DFT results

| Crystal | Symmetry | Method | Electronic mean free path ℓ at room temperature calculated with r²SCAN [nm] |
|---|---|---|---|
| GaSn$_{7}$ | P$\bar{4}$3m | phonons alone in r2SCAN, at 300 K | 11.0 |
| Li$_{6}$Pd$_{5}$As | P2/m | phonons alone in r2SCAN, at 300 K | 24.0 |
| LiC$_{8}$ | P6/mmm | phonons alone in r2SCAN, at 300 K | 40.2 |
| HfBeC | P63/mmc | phonons alone in r2SCAN, at 300 K | 28.7 |
| Cu$_{3}$In | I4/mmm | phonons alone in r2SCAN, at 300 K | 18.7 |
| ScC | Pmmn | phonons alone in r2SCAN, at 300 K | 3.0 |
| Mg2Ni9Ga8 | I4/m | phonons alone in r2SCAN, at 300 K | 7.0 |
| YNi$_{2}$CuZn$_{2}$ | Cmmm | phonons alone in r2SCAN, at 300 K | 10.6 |
| V$_{3}$NiB$_{5}$ | Cmcm | phonons alone in r2SCAN, at 300 K | 7.4 |
| CaTaN2 | R-3m | phonons alone in r2SCAN, at 300 K | 2.0 |
| Y$_{5}$RhAu$_{9}$ | I4 | phonons alone in r2SCAN, at 300 K | 13.0 |
| TbAlB$_{4}$ | Cmmm | phonons alone in r2SCAN, at 300 K | 23.7 |
| VMoN$_{2}$ | P$\bar{6}$m2 | phonons alone in r2SCAN, at 300 K | 6.2 |
| Ni$_{5}$Be$_{4}$Si$_{2}$ | P$\bar{3}$m1 | phonons alone in r2SCAN, at 300 K | 12.5 |
| ScZr$_{3}$N$_{4}$ | Pm$\bar{3}$m | phonons alone in r2SCAN, at 300 K | 6.7 |
| LiNiBeSi | F$\bar{4}$3m | phonons alone in r2SCAN, at 300 K | 11.8 |